Simulation summary

## 180°-twisted MgCl2 bilayer shifted halfway from AbC AcB to AbC BaC stacking, sites lettered from the bottom, anions in capitals
DFT-LDA results
remark: not checked against measurements
energy difference relative to the AbC AcB stacking configuration: 8.83 meV per unit cell
vertical separation between the closest atomic planes of neighboring layers: 3.082 Å

## antiparallel bilayer of CdI2-type ZnCl2 in AbC CbA stacking, sites lettered from the bottom, anions in capitals
optB86b-vdW results
remark: not checked against measurements
energy difference relative to the AbC AcB stacking configuration: 50.06 meV per unit cell
vertical separation between the closest atomic planes of neighboring layers: 3.576 Å

## 180°-twisted MgI2 bilayer shifted halfway from AbC AcB to AbC BaC stacking, sites lettered from the bottom, anions in capitals
r2SCAN+rVV10 results
remark: not checked against measurements
energy difference relative to the AbC AcB stacking configuration: 13.40 meV per unit cell
vertical separation between the closest atomic planes of neighboring layers: 3.708 Å

## a bilayer of HfSSe (S-Hf-Se from the bottom) in AbC CbA stacking, sites lettered from the bottom, anions in capitals
optB86b-vdW results
remark: not checked against measurements; sensitive to the choice of valence shells
energy difference relative to the AbC AcB stacking configuration: 61.06 meV per unit cell
vertical separation between the closest atomic planes of neighboring layers: 3.567 Å